titanium-doped o-HfO2 (Pbcn), dopant content 3.12% of cation sites, 0 GPa, Hf31TiO64 quasirandom supercell, single configuration by r2SCAN+rVV10 => volume per cation site 36.23 Å3
rocksalt-structured GaN with substitutional Er at a cation fraction of 25%, 0 GPa, Ga36Er12N48 quasirandom supercell, single configuration by r2SCAN+rVV10 => volume per cation site 21.91 Å3
Ce-doped tetragonal ZrO2 (P42/nmc) with 12.5% of the cation sites substituted, Zr28Ce4O64 SQS supercell, one configuration, matched to the polar phase's (111) plane at +2% biaxial strain, own lowest-energy orientation by r2SCAN+rVV10 (remark: the tetragonal cell is distorted, and is tetragonal only on average) => volume per cation site 35.21 Å3, average in-plane stress (positive = tensile, negative = compressive) 3.1 GPa
ZrO2 (polar orthorhombic, Pca2_1) co-doped with Al on 3.12% and Sc on 3.12% of cation sites, with charge-compensating vacancies on 1.56% of the O sublattice, fully relaxed, one Zr30AlScO63 SQS, uniform shift-across (SA) switching path through Pbcm, O passing through the cation planes by r2SCAN+rVV10 => transition-state volume per cation 32.90 Å3, calculated energy gap (at the transition state) 3.9 eV
zinc blende Ga0.75Sc0.25N with Lu on 2.08% of the cation sites, stress-free, one quasi-random Ga35Sc12LuN48 cell by r2SCAN+rVV10 => volume per cation site 24.27 Å3
zinc blende GaN with Zn on 16.7% of the cation sites and Nb on 8.33% of the cation sites, stress-free, one quasi-random Ga36Zn8Nb4N48 cell by r2SCAN+rVV10 => volume per cation site 23.35 Å3
polar o-phase of HfO2 (Pca2₁), (001) epitaxial film, in-plane biaxial strain +1% by r2SCAN+rVV10 => volume per cation site 33.57 Å3, mean anion polar displacement (fluorite reference) 0.278 Å, average in-plane stress (positive = tensile, negative = compressive) 4.8 GPa
Al-substituted polar orthorhombic Hf0.5Zr0.5O2 with Al on 6.25% of cation sites and 1.56% of the O sites vacant to compensate it, zero stress, one Hf15Zr15Al2O63 SQS supercell, best unconstrained minimum-energy path found for switching 32 f.u. by r2SCAN+rVV10 => transition-state volume per cation 33.36 Å3, calculated energy gap (at the transition state) 4.1 eV
polar orthorhombic (Pca21) HfO2 with Sr on 3.12% of the cation sites and compensating vacancies on 1.56% of the O sites, (111) film at +1% biaxial strain, one quasi-random Hf31SrO63 cell by r2SCAN+rVV10 => volume per cation site 33.75 Å3, mean anion polar displacement (fluorite reference) 0.272 Å, average in-plane stress (positive = tensile, negative = compressive) 3.6 GPa
Hf0.5Zr0.5O2 (polar orthorhombic, Pca2_1) co-doped with La on 3.12% and Sc on 3.12% of cation sites, with charge-compensating vacancies on 1.56% of the O sublattice, 0 GPa, Hf15Zr15LaScO63 quasirandom supercell, single configuration by r2SCAN+rVV10 => volume per cation site 33.74 Å3, mean anion polar displacement (fluorite reference) 0.279 Å
Mg-substituted polar orthorhombic ZrO2 with Mg on 3.12% of cation sites and 1.56% of the O sites vacant to compensate it, stress-free cell, one SQS of composition Zr31MgO63, uniform +P to -P reversal, polar ↔ spacer layers by r2SCAN+rVV10 => transition-state volume per cation 33.97 Å3, calculated energy gap (at the transition state) 4.2 eV
tetragonal P42/nmc HfO2 co-doped with V on 12.5% of cation sites and N on 6.25% of anion sites, 0 GPa, Hf28V4O60N4 quasirandom supercell, single configuration by r2SCAN+rVV10 (remark: the tetragonal cell is distorted, and is tetragonal only on average) => volume per cation site 33.04 Å3